Formula; Symmetry; Case; Theory; Remark; Result; experiment
NaAgF4; I4/mcm; gap: G0W0, wavelength: 193, thickness: 500; G₀W₀@r2SCAN; -; calculated G0W0 band gap to which the spectrum is shifted 5.18 eV; -
LiAu; F-43m; -; G₀W₀@r2SCAN; -; "calculated G0W0 band gap to which the spectrum is shifted 2.68 eV; bandgap calculated with G0W0 2.68 eV"; -
Mg6NbO8; No. 67; gap: G0W0, wavelength: 589, thickness: 500; G₀W₀@r2SCAN; -; "calculated G0W0 band gap to which the spectrum is shifted 2.24 eV; bandgap calculated with G0W0 2.24 eV"; -
Ga3AlSb4; I-42m; -; G₀W₀@r2SCAN; -; "calculated G0W0 band gap to which the spectrum is shifted 1.14 eV; bandgap calculated with G0W0 1.14 eV"; -
Sn23O44; No. 10; gap: G0W0, wavelength: 589, thickness: 500; G₀W₀@r2SCAN; -; "calculated G0W0 band gap to which the spectrum is shifted 1.98 eV; bandgap calculated with G0W0 1.98 eV"; -
BiCrO3; R3c; gap: G0W0, wavelength: 193, thickness: 500; G₀W₀@r2SCAN; by VASP; calculated G0W0 band gap to which the spectrum is shifted 2.84 eV; BiCrO3 (C2/c): band gap 2.7 eV (approximate value)